PuBr2F4 in P-1 / HSE06 / calculated spin-resolved band gap (one channel) 1.93 eV
BaPt2Sb2 in C2/m / r²SCAN / distance between the nearest platinum and antimony atoms 2.71 Å / distance between the nearest barium and platinum atoms 3.37 Å